Computed values

Compound & Space group & Method & Volume per atom [Å^3/atom] \\
\hline
Ti4C3O & Cmmm & GFN1-xTB (tight binding) & 9.8 \\
Zn4Pb3Se3Te4 & R3m & PET-MAD-S 1.6 (machine-learned potential) & 32.0 \\
Ta4Ir5P5 & I-4 & MACE-MPA-0 (machine-learned potential) & 18.0 \\
Mo2W2PdPt7 & Pmm2 & r²SCAN & 15.1 \\